First-principles data

According to HSE06 on r2SCAN+rVV10 geometries, a (111)-oriented CaTiO3/CaZrO3 perovskite superlattice (period of 2 + 2 cation planes, relaxed to zero stress) (remark: not checked against measurements) has an excess energy over a mechanical mixture of 0.5 perovskite CaTiO3 and 0.5 perovskite CaZrO3 of 78.9 meV per formula unit.